DFT results

the reaction Si3H8* → SiH3SiHSiH3* + H* on Si-terminated Mo3Si(110) precovered with 14.8 F per nm², 1.35 nm² cell / rev-vdW-DF2 (remark: this method missed its lab check on clean surfaces' barriers; the surface itself rearranges; counts from the reactant's rearranged layer; may include a further rebuilding of the surface) / Ea,app (from the gas-phase reactant): 0.65 eV
cubic Y2O3 in Ia-3, Hf on Y's site next to N on O's site, in its lowest form at each charge / HSE06 (remark: the supercell may bias an open shell's anisotropy; not checked against measurements) / minimum principal component of the elastic dipole tensor, charge state +1, Fermi level at the valence band maximum (positive for expansion): -7.1 eV / median eigenvalue of Pij for q = +1 and EF = Ev (positive = lattice expansion): -3.8 eV / largest principal value of the elastic dipole tensor in charge state +1 with the Fermi level at the VBM (positive for lattice expansion): -2.9 eV
monoclinic ZrO2 in P21/c, Si on Zr's site next to interstitial O, charge +1, spin 1/2, about C1 symmetry, nucleus: Zr with 7 O at 2.06 to 2.25 Å, 3.01 Å from the atom with the most spin / DD-PBE0 on HSE06 geometries (remark: the isotropic part is numerically unsure by about 3 MHz; the isotropic part lacks core polarization) / a_iso(⁹¹Zr): -6.89 MHz
near-interface oxygen vacancy in a-Al2O3/a-InGaZn4O7, at a depth of 0.4 Å in amorphous Al2O3 from interface 2 / HSE06 (remark: one site in one model; one charge is only metastable; the defect moves or rebonds away from this site; a lower state of another sort isn't counted; an unsure charge correction; a lower structure may be missing; this method missed its lab check) / (+2/+1) charge transition level above the a-InGaZn4O7 VBM: 4.47 eV / (+2/0) charge transition level above the a-InGaZn4O7 VBM: 3.44 eV
amorphous ternary oxide containing indium and gallium in a mole ratio of 1 to 1, In atom (neighbours O at 2.06, 2.10 and 2.10 Å; H at 1.68 Å; nearest metal Ga at 3.39 Å; 1.68 Å from the defect) at interstitial H (charge -1; as H on metal; nearest metals In at 1.7 Å, Ga at 2.7 Å, In at 2.8 Å, Ga at 2.8 Å and Ga at 3.4 Å) / HSE06 ΔSCF on r2SCAN geometries (remark: not checked against measurements; a learned potential made the glass; usually not the lowest form at this charge; without the cell's charged background, about 0.2 eV higher per unit of positive charge) / In 3d XPS binding energy shift vs. the mean over In atoms in the defect-free film: 0.34 eV
p(2×2) asymmetric-dimer reconstruction of clean Ge(100), C atom (in CH2; bonded to 2 H, and to 2 Ge of the surface) of reacted CH2 (inserted into a surface Ge-Ge bond), at a coverage of 0.78/nm² / r2SCAN ΔSCF on r2SCAN+rVV10 geometries (remark: other products may be lower) / binding energy Eb of the carbon 1s level with respect to the vacuum level of the surface without adsorbates (calibrated to one measured line): 288.32 eV
silicon nitride wet-etch step in which H2O cleaves the Si-N bond of the model cluster SiF3-NHSiH3 in aqueous solution, neat H₂O, associative path, 2 added explicit H₂O / ωB97M-V/SMD//B3LYP-D4 (remark: this method missed its lab check; ωB97M-V's Si-N barriers are far below those from measured etch rates) / activation free energy at 25 °C (largest rise from the reactants or any earlier minimum): 41.0 kJ/mol / log10 of the reaction rate per bond in 1/s from the Eyring equation for pure water at 25 °C: 5.6
zircon-type HfSiO4, Al(Si)–Ti(Hf) pair, charge +1, spin 1, about C1 symmetry, nucleus: Al with 4 O at 1.69 to 1.80 Å, part of the defect, 1.8 Å from the atom with the most spin / PBEsol on HSE06 geometries (remark: the isotropic part lacks core polarization) / a_iso(²⁷Al): -16.7 MHz / b(²⁷Al) = (A∥ − A_iso)/2: 0.54 MHz
amorphous mixed oxide of indium, gallium and zinc in the atomic proportions 2:1:3, Zn atom (bonded to 4 O at 1.90 to 2.06 Å), pristine, quenched model 3 / LAK on r2SCAN geometries (remark: such values missed their lab check; a learned potential made the glass) / ⁶⁷Zn NQCC (C_Q): 38.9 MHz
the gas-phase dissociative ionization e⁻ + TeCl(OtBu) → Te(OtBu)⁺ + Cl + 2 e⁻ / PBE0-D3(BJ)//ωB97X-D3(BJ) (remark: not checked against measurements) / thermodynamic threshold (T = 0 K): 10.65 eV
hydroxylated MgO(111), with 13.1 bridging OH per nm², recoil ejection of Mg from the surface, T = 0 K, cell area A = 0.91 nm², outward recoil ⊥ surface, Mg bound to 6 substrate O atoms, height −2.02 Å relative to the topmost atom / r2SCAN molecular dynamics (remark: not checked against measurements; it probably comes clear as an ion, and the cost of making it neutral is counted; it probably has to squeeze past another atom; from the kinematics of one elastic head-on hit from behind, so not a sputtering threshold) / incident He ion energy Ei at which T_max reaches the recoil threshold: 44.3 eV / incident Ne ion energy Ei at which T_max reaches the recoil threshold: 21.7 eV / incident Ar ion energy Ei at which T_max reaches the recoil threshold: 22.9 eV / incident Kr ion energy Ei at which T_max reaches the recoil threshold: 30.9 eV / incident Xe ion energy Ei at which T_max reaches the recoil threshold: 40.8 eV / lowest primary electron energy able to impart the threshold recoil: 199 keV
dissociation of adsorbed Al(acac)(CH3)2 into adsorbed Al(acac)(CH3) and CH3 on Pt(111), acac: acetylacetonate / harmonic transition-state theory on r2SCAN+rVV10//rev-vdW-DF2 (remark: the same calculation in rev-vdW-DF2 missed its lab check on barriers; a bond is so stretched that an adsorbate may be little more than its pieces) / log₁₀ of the forward rate constant kf (s⁻¹) at 200 °C: 9.9 / log₁₀ of the forward rate constant kf (s⁻¹) at 300 °C: 10.6 / log₁₀ of the forward rate constant kf (s⁻¹) at 400 °C: 11.1
zero-bias MIM junction of FE Hf0.5Zr0.5O2(111) (Pca2_1) with Ru(0001) on both sides, 6 cation planes thick, ordered alloy, hcp Ru strained to fit the film, abrupt single-domain model, polarization counted from cubic fluorite, with Zr in place of all the outermost cations at its top interface, polarized toward the top interface, at the interface that the polarization points away from / r2SCAN+rVV10 (remark: not checked against measurements) / interfacial O–Ru contact density (O in the film, Ru in the electrode): 11.0 per nm² / smallest interatomic separation between film-side O and electrode-side Ru: 1.98 angstrom / mean contact distance d(O_film–Ru_electrode): 2.18 angstrom / interfacial Zr–Ru contact density (Zr in the film, Ru in the electrode): 17.7 per nm² / smallest interatomic separation between film-side Zr and electrode-side Ru: 2.96 angstrom / mean contact distance d(Zr_film–Ru_electrode): 3.44 angstrom
decomposition of surface-bound CH3CH2I to surface-bound C2H5 and I on Ir(111) with 11.6 coadsorbed F atoms per nm², in-plane cell area 1.03 nm² / harmonic transition-state theory on RPBE//rev-vdW-DF2 (remark: any barrier to entering the layer is left out) / log10 of the reactive sticking coefficient at 300 °C, neglecting site blocking by the layer: 0.0
elementary step SiIOCH(CH2N(CH3)2)(CH3)* → SiI* + dmap* on Ni/Si-terminated NiSi(010), axis setting b < a < c, dmap: 1-dimethylamino-2-propoxide / harmonic transition-state theory on r2SCAN+rVV10//rev-vdW-DF2 (remark: the same calculation in rev-vdW-DF2 missed its lab check on barriers; the saddle has no imaginary mode on a rigid slab) / log₁₀ of the forward rate constant kf (s⁻¹) at 200 °C: 10.5 / log₁₀ of the forward rate constant kf (s⁻¹) at 300 °C: 10.7 / log₁₀ of the forward rate constant kf (s⁻¹) at 400 °C: 10.9 / common logarithm of the rate constant of the back reaction in s⁻¹ per site, at 300 °C and unit coverages: 8.0
ZnTe:In (F-43m, N_In = 5.6×10²⁰ cm⁻³, 3.12% of Zn sites), periodic dopant array, charge state q = 0, cell fixed to the undoped r2SCAN+rVV10 lattice, no SOC / LAK on r2SCAN geometries (remark: not checked against measurements) / host-core-aligned shift of the valence band maximum (VBM) with doping: 0.004 eV / spectral weight retained by the valence band edge: 99 % / indium character of the valence band edge: 0.4 % / minority-minus-majority spin splitting of the valence band maximum (VBM): 0.011 eV
amorphous Ga-Zn oxide (Ga:Zn = 1:5), Ga atom (bonded to 4 O; 3.58 Å from the defect) at an O vacancy holding one H (charge -1; as H on metal; the missing O was bonded to 4 Zn; nearest metals Zn at 1.6 Å, Zn at 1.7 Å, Zn at 1.7 Å, Zn at 2.2 Å and Zn at 3.5 Å) / r2SCAN (remark: not checked against measurements; a learned potential made the glass; metals trap two of the electrons, and in HSE06 such forms are almost never as stable as charge +1; without the cell's charged background, about 0.2 eV higher per unit of positive charge; with the core hole its sign may differ) / Ga 1s XPS binding energy shift (initial-state approximation) referenced to the mean of all Ga sites in the defect-free film: -0.12 eV / Ga 1s binding energy shift without final-state effects, relative to the same atom in the absence of the defect: -0.10 eV
greenockite (CdS), K(Cd) / r2SCAN+rVV10 / d_min(K–S), q = +1: 2.85 angstrom / potassium displacement from the lattice site in the +1 charge state: 1.93 angstrom / d_min(K–S), q = 0: 2.86 angstrom / potassium displacement from the lattice site in the 0 charge state: 0.53 angstrom
bare W(110), Si atom (in SiH; bonded to H, and to 3 W of the surface) of the adsorbed product of the step SiH3(NiPr2) → SiH3* + NiPr2*, coverage 0.88 per nm² / PBEsol ΔSCF on r2SCAN+rVV10 geometries (remark: not checked against measurements; the product may have lower forms) / Si 2p3/2 CLS (reference: Si bonded to 3 H and N in SiH3(NiPr2) gas, WF of the adsorbate-free surface added): -1.64 eV
HF-mediated Si–O bond cleavage of Si(OH)3-OH in water, 1 M etchant, 6 more waters treated explicitly, associative channel / r2SCAN-D4/SMD//B3LYP-D4 (remark: this method missed its lab check) / ΔG of the reactant complex vs. separated reactants (25 °C): 8.8 kJ/mol / ΔG_TS1 relative to the sum of the isolated reactants (Si–F bond making, T = 25 °C): 49.5 kJ/mol / Gibbs energy change from the separated reactants to the first intermediate (adduct) at 25 °C: 29.6 kJ/mol / relative Gibbs energy of the adduct INT2 (25 °C, separated reactants as zero): 18.0 kJ/mol / G(TS3, Si-O breaking) − ΣG(isolated reactants) at 25 °C: 24.6 kJ/mol / ΔG(separated reactants → product complex) at 25 °C: -7.6 kJ/mol
amorphous ternary oxide containing gallium and zinc in a mole ratio of 1 to 1, O atom (bonded to 1 Ga and 2 Zn at 1.79 to 1.95 Å), pristine, quenched model 7 / LAK on r2SCAN geometries (remark: such values missed their lab check; a learned potential made the glass; the sign means little, as η is near 1) / C_Q (e²qQ/h) of ¹⁷O: -3.94 MHz
fluorinated anatase TiO2(101), with 5.2 terminal F and 5.2 bridging F per nm², after adsorbing 1.7 HF per nm², surface area of 1.16 nm² per cell / r2SCAN+rVV10 (remark: a rebuilt layer, which a real surface needn't reach) / ⟨q_Bader⟩ before modification, surface Ti sites taking up 1 added F: 2.38 e / mean Bader charge of surface Ti bonded to 1 added F, after modification: 2.37 e / average bond length d_avg of unbroken back bonds to F and O (pre-modification, surface Ti that bonds to 1 added F): 1.944 angstrom / ⟨d⟩ after modification (intact back bonds to F and O, surface Ti with 1 added F): 1.946 angstrom
adlayer of atomic F on Al-terminated D023-ZrAl3(110), in-plane cell area 1.47 nm² / r2SCAN+rVV10//rev-vdW-DF2 (remark: not checked against measurements; the surface itself rearranges; may be far too high, as forms that rebuild the surface were set aside) / average formation energy per adsorbate at a coverage of 14.3 nm⁻², relative to gas-phase F2: -4.72 eV / average formation energy per adsorbate at a coverage of 16.3 nm⁻², relative to gas-phase F2: -4.69 eV
SnO2(110) (rutile), hydroxylated, with 4.7 terminal OH/nm² and 4.7 bridging OH/nm², C atom (in C2H5Ga; bonded to 3 H and C) of the adsorbed product of the step O-H* + O-GaEt2* → (O)2GaEt* + C2H6 (earlier: GaEt3 binds at O-H and loses Et as C2H6), at a coverage of 0.78/nm² / r2SCAN ΔSCF on r2SCAN+rVV10 geometries (remark: not checked against measurements; the product may have lower forms) / C 1s binding energy shift relative to C bonded to 3 H and C in gas-phase GaEt3: -0.74 eV / initial-state part of the C 1s shift (relative to C bonded to 3 H and C in gaseous GaEt3): 0.22 eV / ΔEFS(C 1s) relative to C bonded to 3 H and C in gaseous GaEt3: -0.96 eV
bare InN(0001)-2×2 surface with In adatoms, neutral S atom on N's site, A = 1.30 nm² per surface cell / r2SCAN+rVV10 (remark: this method missed its lab check; the polar slab has an unscreened field) / segregation energy, 6th atomic layer → 2nd atomic layer (negative = favourable): -1.15 eV / segregation energy from layer 6 to layer 4, negative if favorable: -0.30 eV
gas-phase dissociation SeH(NHtBu) → Se(NHtBu) + H / PBE0-D3(BJ)//ωB97X-D3(BJ) (remark: not checked against measurements) / bond dissociation energy D_0: 2.63 eV
clean GaAs(110), reaction PH3(g) → PH2* + H* (dissociative adsorption; PH2 goes to the Ga atom and H to the As atom) at two top atoms that face each other across a trough (bare Ga and bare As), 1.35 nm² cell / ωB97M-V//r2SCAN+rVV10 (remark: not checked against measurements) / pre-reaction adsorption energy, negative when bound: -0.78 eV / reaction energy from separated reactants to product: -0.23 eV
arsenic replacing a dangling-bond carbon atom back-bonded to three silicon atoms close to the interface of SiO2 with the polar surfaces of 4H-SiC, 0.9 Å deep in 4H-SiC, interface 2, C-face (000-1) 4H-SiC/SiO2 / HSE06 (remark: one site in one model) / total spin magnetization in charge state +1: 1 μB / shortest bond length of the As atom, to Si, charge state +1: 2.291 angstrom / net atomic charge on the As atom from IAO population analysis, charge state +1: -0.09 e / Hirshfeld spin on the main spin-bearing atom, As, q = +1: 0.20 μB
lanthanum at the Σ7 (321)[-111] symmetric tilt grain boundary in body-centered cubic molybdenum, one solute per 0.93 nm² of boundary area / r2SCAN (remark: not checked against measurements) / surface segregation energy from a substitutional site in bulk Mo, solute left at its as-cleaved site (negative if bound): -4.42 eV
gaseous MnCp(CO)2(CNMe), name: dicarbonyl(cyclopentadienyl)(methyl isocyanide)manganese / ωB97M-V//ωB97X-D3(BJ) / cation relaxation energy (E_relaxed − E_neutral geometry): -0.37 eV
w-AlN, C(N)–Sc(Al) pair, charge-state-specific ground-state geometry / HSE06 (remark: not checked against measurements) / relaxation volume of the defect with charge 0: 10.2 Å^3 / formation energy sensitivity to equibiaxial tensile strain in the (001) plane for the defect with charge 0, ∂E_form/∂ε: -306 meV/% / strain derivative of the defect formation energy under uniaxial tension along [100], charge state 0: -109 meV/%
amorphous mixed oxide of indium, gallium and zinc in the atomic proportions 3:1:1, O atom (bonded to 1 In and 2 Ga; to 2 In and 2 Ga without the defect; 3.60 Å from the defect) at an O vacancy holding one H (charge +1; as H on metal; the missing O was bonded to 2 In and 2 Zn; nearest metals Zn at 1.7 Å, Zn at 1.8 Å, In at 2.5 Å, In at 2.7 Å and Zn at 3.6 Å) / LAK on r2SCAN geometries (remark: such values missed their lab check; a learned potential made the glass) / C_Q (e²qQ/h) of ¹⁷O: 4.70 MHz